Simulation summary

formula, space group, case, method, remark, result
orthorhombic Y₄C₅ (yttrium carbide), "Pbam, orthorhombic", "r2SCAN structure, axes c < a < b", HSE06 + Boltzmann transport with a constant mean free path, not checked against measurements, "[ρ(B) − ρ(0)]/ρ(0) (orbital, B ⊥ J, mean of three axes, Bλ = 100 T nm) 1.1 %; [ρ(B) − ρ(0)]/ρ(0) (orbital, B ⊥ J, mean of three axes, Bλ = 1000 T nm) 28 %; orbital Δρ/ρ (B ∥ I, three-axis average, Bℓ = 100 T nm) 0.56 %; orbital Δρ/ρ (B ∥ I, three-axis average, Bℓ = 1000 T nm) 14 %"
Si (elemental silicon), -, "carbon–platinum defect pair (Cᵢ–Pt(Si)), charge -1, spin 1/2, about Cs symmetry, nucleus: Si with 4 Si at 2.34 to 2.36 Å, 5.27 Å from the atom with the most spin, mean of 2 alike", DD-PBE0 on HSE06 geometries, the isotropic part lacks core polarization, Si-29 contact hyperfine constant -14.4 MHz; ²⁹Si anisotropic HFCC A_aniso (A∥ = A_iso + 2A_aniso) -1.46 MHz